Crystal	Method	Remark	Reaction barrier referenced to the separately adsorbed reactants [eV]
surface reaction Al(CH$_{3}$)$_{3}$Cl(ads) + RuCl(CO)$_{3}$(ads) → Ru(CH$_{3}$)Cl(CO)$_{3}$(ads) + Al(CH$_{3}$)$_{2}$Cl(ads) on Al/Ru-terminated RuAl(110)	optB88-vdW//rev-vdW-DF2	the same calculation in rev-vdW-DF2 missed its lab check; the barrier may be far too high, as the path may not begin at the reactant's lowest pose; only an estimate, as no saddle converged	0.96